First-principles data

PET-OMAD-S (machine-learned potential) predicts that Hf₂NS (space group P4/mmm, no. 123) has a formation enthalpy of -1.31 eV/atom.
WC predicts that TiCr₃N₄ (space group Pm-3m, no. 221) (remark: not the ground state; doubtful: it includes the strain energy of another functional's geometry) has a formation enthalpy of -0.84 eV/atom.
MACE-MPA-0+D3(BJ) (machine-learned potential) predicts that In₅AlN₄P₂ (space group Cm, no. 8) has a formation enthalpy of -0.17 eV/atom.
DFT-PBE predicts that InGaTe₃ (space group Cc, no. 9) has a formation enthalpy of -0.30 eV/atom.